DFT results

[PET-OMAD-S+D3(BJ) (machine-learned potential)] copper indium tungsten oxide (CuInW₂O₈) (No. 3): Voigt–Reuss–Hill shear modulus = 50.45 GPa, polycrystalline Young's modulus (Hill) = 136.0 GPa, Voigt-Reuss-Hill Poisson ratio ν_VRH = 0.348, aggregate compressional wave velocity VP = 5.128 km/s, isotropic aggregate VS = 2.477 km/s, θD from the mean sound velocity = 368.9 K
[PBE+D3(BJ)] Mo4SSe7 (Pm), -2.4% uniaxial strain along [100]: mh* (harmonic average over directions) = 0.983 m0, E(ε) − E(0) = 6.768 meV atom⁻¹, uniaxial tensile stress (negative in compression) = -4.580 GPa
[SevenNet-0 (machine-learned potential)] Nb₂CTi (No. 166): C44 = 18.84 GPa, Voigt-Reuss-Hill Poisson ratio ν_VRH = 0.400, aggregate compressional wave velocity VP = 5.713 km/s, isotropic aggregate VS = 2.329 km/s, θD from the mean sound velocity = 317.9 K
[GGA-PBEsol] barium strontium hafnium oxide (BaSr₂Hf₃O₉) (No. 164): mean atomic volume = 13.9 A^3/atom
[DFT-LDA] B2 ZnY (No. 221), (111) biaxial strain, ε = +2%: calculated energy band gap = 0.00 eV; vs measured: unstrained ZnY (Pm-3m): band gap = 0 eV (a metal, no gap)
[GGA-PBEsol] indium gallium aluminum antimonide (InGaAlSb₃) (No. 156): heat of formation = -0.09 eV/atom
[GGA-PBE] CoCu (Pm-3m): heat of formation = 0.28 eV/atom
[PBE0] HgCdSTe (No. 156): calculated energy band gap = 0.81 eV
[GGA-PBEsol] In₂B₃As₂Sb₃ (No. 8): heat of formation = 0.22 eV/atom
[GGA-PBE] antifluorite Na₂Se, -1% strain applied along the [001] axis: frequency of the lowest Γ-point optical mode (negative values denote imaginary frequencies) = 155.3 cm^-1, average high-frequency dielectric constant = 3.905
[LDA+U] TiSiO₄ (No. 216): B0 = 115 GPa
[GGA-PBEsol] lead zirconium oxide (PbZrO₃) (No. 87): cell parameter a = 13.09 angstrom, lattice parameter c = 3.962 angstrom, mass density = 6.784 g/cm³, average distance from each atom to its closest neighbor = 2.023 angstrom, minimum distance from Pb to any other atom = 2.220 angstrom; vs measured: PbZrO3 (Pbam): density = 8.3 g/cm³
[PW91] copper cadmium zinc oxide (CuCd₂ZnO₄) (No. 38): magnetization M = 0.12 μB per atom
[MACE-MPA-0+D3(BJ) (machine-learned potential)] AlB3N3P (Pmm2): heat of formation = -0.57 eV/atom
[HSE06@PBE] Zr2N2O (P1), -3% uniaxial strain along [001]: calculated smallest direct gap = 3.196 eV
[GGA-PBE] MnFePd₆ intermetallic (No. 225), keeping the MnFeNi₆ lattice: calculated energy band gap = 0.00 eV